We ran r²SCAN+rVV10 on one Ar atom in glassy CaMgSi2O6 (at one cell's bottleneck, in a ring of 1 Ca, 2 Mg, 3 Si and 6 O atoms, centred 1.97 Å from the nearest atom of the undisturbed glass, closest contact Ar to O 2.52 Å) (remark: a learned potential made the glass; bonds of the glass change) and found that its length of the hop over the barrier is 3.3 Å, its largest net move of an atom of the glass in the hop over the barrier is 1.1 Å, its barrier of that single hop from its shallower side (at coarser settings) is 0.42 eV and its barrier of that single hop from its deeper side (at coarser settings) is 1.02 eV.
When one Ar atom in amorphous Zr2Al2O7 (at one cell's bottleneck, in a ring of 6 Zr and 6 O atoms, centred 1.05 Å from the nearest atom of the undisturbed glass, closest contact Ar to O 2.49 Å) is calculated with r²SCAN+rVV10 (remark: a learned potential made the glass; bonds of the glass change; one of the path's saddles is unconfirmed, so the barrier may be too low; a lower path may be missing), the length of the hop over the barrier is 3.2 Å, the largest net move of an atom of the glass in the hop over the barrier is 1.6 Å, the barrier of that single hop from its shallower side (at coarser settings) is 2.20 eV and the barrier of that single hop from its deeper side (at coarser settings) is 2.58 eV.